First-principles data

r²SCAN+rVV10 and r²SCAN predicts that Bi4Te3Se3 (Cm) has a centre of the most intense infrared absorption band of 73 1/cm, an absolute infrared intensity of the most intense band of 1575 km/mol, a total infrared intensity of 4751 km/mol and a highest polar longitudinal optical phonon frequency of 165 1/cm.